First-principles data

Calculations on the Rh_Zn defect in zinc oxide (ZnO) (charge +2, spin 1/2, about Cs symmetry, nucleus: O with 1 Rh at 1.89 Å and 3 Zn at 2.06 to 2.11 Å, 1.89 Å from the atom with the most spin) with PBEsol on HSE06 geometries yield a ¹⁷O Fermi contact term of -6.32 MHz, an A_dip(¹⁷O) (A∥ = A_iso + 2A_dip) of -15.1 MHz, a ¹⁷O quadrupolar coupling constant CQ of -7.03 MHz and an integrated spin magnetization in the atom's Voronoi volume of 0.090 electrons.

With r2SCAN on HSE06 geometries, we obtain for the In_Ga-V_O complex in monoclinic gallium oxide (charge +1, spin 1/2, on the Ga site with 4 O at a mean 1.84 Å and the O site with 3 Ga at a mean 1.91 Å, about Cs symmetry, nucleus: O with 3 Ga at 1.85 to 1.90 Å, 3.37 Å from the atom with the most spin, mean of 2 alike) (remark: this charge is never the stable one) a ¹⁷O quadrupolar coupling constant CQ of 6.82 MHz and an integrated spin magnetization in the atom's Voronoi volume of 0.024 electrons.

Calculations on polar o-HfO₂ with 12.5% of the cations replaced by La and 3.12% of the O sites left vacant as compensation (film constrained in plane to the (111) net of the polar phase, biaxially strained by +2%, own lowest-energy orientation, alloy modeled by one Hf₂₈La₄O₆₂ SQS) with HSE06 on r2SCAN+rVV10 geometries (remark: not checked against measurements; the best-oriented polar phase is strongly distorted) yield a calculated E_gap (counting any defect levels) of 5.6 eV.

Calculations on the N_Ge-Sn_Ge complex in germanium (Ge) (at the measured lattice, charge 0, C3v symmetry, local vibrational mode: the 2nd highest of 2, 2-fold degenerate) with HSE06 yield a vibrational wavenumber in the harmonic approximation using a cell with 64 sites and a single k point of 373 cm^-1.

Calculations on SiH₂Cl₂ adsorbate on the clean (100) surface of nickel (molecularly adsorbed at 1.04 per nm²) with rev-vdW-DF2 (remark: at best metastable, as a reacted form is lower in r2SCAN+rVV10) yield a shortest Cl-Ni bond length between adsorbate and surface of 2.50 Å.

With PBE0-D3(BJ)/SMD//B3LYP-D4, we obtain for NH₂O⁻-mediated Ge–Si bond scission in the SiGe model cluster GeH₂(OH)-SiH₃ in water (associative pathway, 3 additional explicit waters, etchant concentration 1 mol/L) (remark: this method missed its lab check; ωB97M-V's barriers for Ge and SiGe are far above those from measured etch rates) a free energy of activation ΔG_act (25 °C, max. rise from reactants or any prior minimum) of 85.6 kJ mol⁻¹ and a log10 of the pseudo-first-order Eyring rate constant per bond in s⁻¹ at 25 °C and 1 mol/L etchant of -2.2.

With RPBE on rescaled r2SCAN geometries, we obtain for the V_N–P complex in hafnium nitride (HfN) in Fm3̄m (remark: not checked against measurements; the small cell strains the interstitial, raising its energy) a log₁₀(N_vac/N_host) for a trapped P fraction of 0.5 at T = 100 °C of -72.5, a log₁₀(N_vac/N_host) for a trapped P fraction of 0.5 at T = 400 °C of -39.9 and a log₁₀(N_vac/N_host) for a trapped P fraction of 0.5 at T = 800 °C of -24.8.

With RPBE//rev-vdW-DF2, we obtain for atomic H on the (110) facet of NiAl terminated by both Al and Ni, precovered with 4.9 Al(CH₃) per square nanometre (slab cell with a surface area of 1.64 nm²) (remark: the same calculation in rev-vdW-DF2 missed its lab check on clean surfaces; the clean surface's cell may differ in width) an adsorption energy relative to that on the clean surface (positive = destabilized) of 0.17 eV.

With HSE06 on r2SCAN geometries, we obtain for a Ga atom (bonded to 4 O; 3.20 Å from the defect) at interstitial H (charge -1; as H on metal; nearest metals In at 1.8 Å, In at 2.3 Å, In at 2.7 Å, In at 3.0 Å and Ga at 3.2 Å) in amorphous In-Ga-Zn oxide (In:Ga:Zn = 3:1:1) (remark: such values missed their lab check; a learned potential made the glass; usually not the lowest form at this charge) a ⁷¹Ga quadrupole coupling C_Q (eQV_zz/h) of -16.2 MHz.

Calculations on the Cl_O-Zn_Cu complex in cuprite cuprous oxide (charge state 0) with r2SCAN (remark: such values missed their lab check) yield an initial-state O 1s core-level shift ΔEB with respect to the perfect crystal for the atom at 3.5 Å from the defect centre of 0.03 eV, an initial-state O 1s core-level shift ΔEB with respect to the perfect crystal for the atom at 4.1 Å from the defect centre of -0.36 eV, an initial-state O 1s core-level binding-energy shift relative to the perfect crystal (single atom 4.2 Å from the defect center, lower value of the 2 inequivalent sites at that distance) of -0.41 eV and an initial-state ΔEB(O 1s) w.r.t. perfect crystal (one atom at r = 4.2 Å from defect center, higher-valued of 2 site types at this r) of 0.32 eV.

With r2SCAN with a full core hole, we obtain for an O atom (neighbours Zn at 1.94 Å (which has 4 O), In at 2.09 Å (6 O), In at 2.27 Å (6 O), In at 2.30 Å (6 O)) in amorphous In-Zn oxide (In:Zn = 2:1) (defect-free, quenched sample 3, 1 eV broadening, energy scale calibrated to ZnO's measured peak) (remark: not checked against measurements; a learned potential made the glass) a σ_peak (O K-edge absorption, 1st of 4 peaks) of 0.98 Mb, an O K-edge XAS peak cross-section (peak 2 of 4) of 0.78 Mb, a photoabsorption cross-section σ at the 3rd of 4 O K-edge peaks of 0.56 Mb and an O K-edge XAS intensity at the top of peak 4 of 4 (as a cross section) of 0.34 Mb.

With PBE0-D3(BJ) on r2SCAN+rVV10 geometries, we obtain for the reaction Si-O + H2S → Si-SH + H-O of one molecule with one Si-O bond in porous OSG (SiCOH) with CH3/Si = 2/3 (Si₂₇C₁₈O₄₅H₅₄ cell) (for the bond with the lowest-energy transition state found) (remark: barely checked against measurements; the glass is a bond-switching model; probably about 0.2 eV too low, to judge by coupled cluster on molecules) an activation energy relative to the molecule's lowest-energy state next to the bond of 1.81 eV.

With r2SCAN on HSE06 geometries, we obtain for As on N's site next to Mn on Ga's site in wurtzite GaN in P63mc (charge +1, spin 3/2, about Cs symmetry, nucleus: Ga with 4 N at 1.94 to 1.99 Å, 3.19 Å from the atom with the most spin, mean of 2 alike) a nuclear quadrupole coupling constant (NQCC) of gallium-69 of 11.5 MHz and an integrated spin magnetization in the atom's Voronoi volume of 0.004 electrons.

Calculations on the reaction Na-O + HF → Na-F + H-O of one molecule with one Na-O bond in amorphous Na2Si2O5 (at one 2.23 Å bond picked as typical, with the attacked Na bonded to 5 O, and the leaving O to 1 Si and 3 Na at angles of 97°, 97° and 134° to the bond) with r2SCAN+rVV10 (remark: a learned potential made the glass; the molecule falls apart with no barrier; the attacked bond doesn't fully break) yield a calculated band gap Eg of the simulation cell (Γ point, product) of 4.21 eV.

Calculations on Si₂Cl₆* → SiCl₂SiCl₃* + Cl* on Ni/Si-terminated NiSi(111) with 1.9 acac per nm² (1.54 nm² cell, acac: acetylacetonate) with harmonic transition-state theory on rev-vdW-DF2 (remark: this method missed its lab check on clean surfaces' barriers; may be too fast, as any rise to the separated fragments isn't counted) yield a 200 °C forward rate constant, log10(k/s⁻¹) of 3.0, a 300 °C forward rate constant, log10(k/s⁻¹) of 4.6, a 400 °C forward rate constant, log10(k/s⁻¹) of 5.7 and a log10 of the reactive sticking coefficient at 300 °C, neglecting site blocking by the layer of -7.4.

With HSE06, we obtain for the Sc_Si-Cᵢ complex in 4H-silicon carbide (4H polytype, charge -2, spin 1/2, on the quasi-cubic site of Si, about Cs symmetry, nucleus: Si with 4 C at 1.73 to 1.88 Å, 1.73 Å from the atom with the most spin, mean of 2 alike) (remark: the isotropic part lacks core polarization) an eigenvalue of A(²⁹Si) closest to zero of 11.7 MHz, a ²⁹Si hyperfine parameter A2 (principal values ordered by magnitude) of 14.3 MHz and a largest-magnitude principal value of the ²⁹Si hyperfine tensor of 15.7 MHz.